Computed values

optB88-vdW//r2SCAN+rVV10 run on bare tungsten(110), reaction Ru(tmm)(CO)3 → C7H5O3Ru* + H* (by C-H scission; Ru(tmm)(CO)3 = tricarbonyl(trimethylenemethane)ruthenium) at a full inhibitor layer of butanethiol (bound by BuSH → C4H9S* + ½ H2; 6.1 per nm²), 1.48 nm² cell (remark: not checked against measurements; a structure isn't fully relaxed; from a constrained structure, not a true saddle) finished: transition-state energy (relative to the separated reactants) = 4.59 eV, activation barrier (from the adsorbed state) = 5.01 eV, shift of the transition-state energy by the inhibitor (inhibited less uninhibited surface, each at its best site) = 9.18 eV
optB88-vdW//r2SCAN+rVV10 run on a-HfO2 (6.7 OH/nm²), reaction HfCl4 → HfCl3* + Cl* at a full inhibitor layer of FC6H4NH2 (bound by FC6H4NH2 + OH* → C6H5NF* + H2O; 3.3 per nm²), 1.19 nm² cell (remark: not checked against measurements; one patch of a glass that a learned potential made; the top may be a constrained point on the way into the layer; the top of the way in, as none of the reaction's own was located) finished: transition-state energy (relative to the separated reactants) = 0.16 eV, shift of the transition-state energy by the inhibitor (inhibited less uninhibited surface, each at its best site) = 2.16 eV